First-principles data

Within r2SCAN+rVV10, non-polar orthorhombic (Pbcn) HfO2 with uncompensated vacancies on 1.56% of the O sites (Hf32O63 supercell in its lowest-energy orientation, clamped to the -2% biaxially strained (001) plane of the polar phase) is found to have an ECN of Hf of 5.7, an average bond length of Hf of 2.075 Å, an ECN of O of 2.9 and an average bond length of O of 2.075 Å.
antipolar orthorhombic (Pbca) HfO2 (stress-free) was studied in r2SCAN+rVV10, where its ECN of Hf equals 6.9, its average bond length of Hf equals 2.134 Å, its ECN of O equals 3.5 and its average bond length of O equals 2.132 Å.